Crystal	Space group	System	Functional	Remark	Result
KAgF$_5$(1 0 0) slab	C2/m, monoclinic	film 4.2 angstroms in thickness	r2SCAN meta-GGA	-	mean nearest-neighbour (NN) spacing 2.078 angstrom; slab thickness between the outermost nuclei 2.567 angstrom; minimum nearest-neighbour distance 1.912 angstrom
MgPb$_4$Se$_5$(0 1 0) slab	C2/m, monoclinic	film 8.4 angstroms in thickness	HSE06 hybrid DFT	-	mean nearest-neighbour (NN) spacing 2.740 angstrom; slab thickness between the outermost nuclei 6.887 angstrom; minimum nearest-neighbour distance 2.597 angstrom
V$_2$CAs$_2$	R$\bar{3}$m, rhombohedral	two-dimensional crystal, 2L	r²SCAN+D3(BJ)	-	mean nearest-neighbour (NN) spacing 2.251 angstrom; thickness between the outermost atoms 15.61 angstrom; mean layer spacing 9.562 angstrom
CdZn4S2Se3	Imm2	(100) surface, 5.9 Å film	HSE06 hybrid DFT	-	mean nearest-neighbour (NN) spacing 2.378 angstrom; slab thickness between the outermost nuclei 4.540 angstrom; minimum nearest-neighbour distance 2.301 angstrom
PdAu$_2$(10$\bar{1}$1) slab	R$\bar{3}$m, rhombohedral	film 8.6 angstroms in thickness	r2SCAN meta-GGA	-	mean nearest-neighbour (NN) spacing 2.757 angstrom; slab thickness between the outermost nuclei 7.845 angstrom; minimum nearest-neighbour distance 2.696 angstrom
InAu$_7$Ge$_2$(1 0 0) slab	I4/mmm, tetragonal	film 4.3 angstroms in thickness	DFT (PBEsol)	-	mean nearest-neighbour (NN) spacing 2.623 angstrom; slab thickness between the outermost nuclei 2.577 angstrom; minimum nearest-neighbour distance 2.490 angstrom
Ti$_4$Pt$_5$Zn(1 1 0) slab	P4/mmm, tetragonal	film 7.9 angstroms in thickness	r2SCAN meta-GGA	-	mean nearest-neighbour (NN) spacing 2.593 angstrom; slab thickness between the outermost nuclei 6.645 angstrom; minimum nearest-neighbour distance 2.408 angstrom
Nb6FeAs2	P-62m	(10-10) surface, 18.3 Å film	r2SCAN meta-GGA	-	mean nearest-neighbour (NN) spacing 2.578 angstrom; slab thickness between the outermost nuclei 16.51 angstrom; minimum nearest-neighbour distance 2.352 angstrom
LiNbO3-type MgTiO3	R3c	(11-20) surface, 7.6 Å film	HSE06 hybrid DFT	-	mean nearest-neighbour (NN) spacing 1.864 angstrom; slab thickness between the outermost nuclei 6.870 angstrom; minimum nearest-neighbour distance 1.704 angstrom
In3Ga2As3Sb2	Imm2	(010) surface, 6.5 Å film	r2SCAN meta-GGA	-	mean nearest-neighbour (NN) spacing 2.611 angstrom; slab thickness between the outermost nuclei 5.197 angstrom; minimum nearest-neighbour distance 2.455 angstrom
Ta$_3$Ge$_2$(1 0 0) slab	P4/mbm, tetragonal	film 13.6 angstroms in thickness	r2SCAN meta-GGA	-	mean nearest-neighbour (NN) spacing 2.607 angstrom; slab thickness between the outermost nuclei 12.35 angstrom; minimum nearest-neighbour distance 2.564 angstrom
tungsten dioxide (WO$_2$)	Fm$\bar{3}$m, cubic	(1 1 0) surface plane, film 3.5 angstroms in thickness	r2SCAN meta-GGA	-	mean nearest-neighbour (NN) spacing 2.004 angstrom; slab thickness between the outermost nuclei 1.968 angstrom; minimum nearest-neighbour distance 2.004 angstrom
Pt$_3$B$_2$(10$\bar{1}$0) slab	R$\bar{3}$c, rhombohedral	film 3.4 angstroms in thickness	r2SCAN meta-GGA	-	mean nearest-neighbour (NN) spacing 2.054 angstrom; slab thickness between the outermost nuclei 2.605 angstrom; minimum nearest-neighbour distance 2.035 angstrom
BaAg(0 1 0) slab	Pnma, orthorhombic	film 4.9 angstroms in thickness	r2SCAN meta-GGA	-	mean nearest-neighbour (NN) spacing 3.037 angstrom; slab thickness between the outermost nuclei 2.729 angstrom; minimum nearest-neighbour distance 2.739 angstrom
Fe$_3$Ge(3 1 1) slab	Pm$\bar{3}$m, cubic	film 4.3 angstroms in thickness	DFT (PBEsol)	doubtful: the cells may differ in a second way, such as a distortion that only some of them made, so their differences needn't come from the stated change	mean nearest-neighbour (NN) spacing 2.390 angstrom; slab thickness between the outermost nuclei 3.535 angstrom; minimum nearest-neighbour distance 2.359 angstrom
Ag4TeSe5	I4/m	(110) surface, 12.3 Å film	r2SCAN meta-GGA	-	mean nearest-neighbour (NN) spacing 2.685 angstrom; slab thickness between the outermost nuclei 10.98 angstrom; minimum nearest-neighbour distance 2.609 angstrom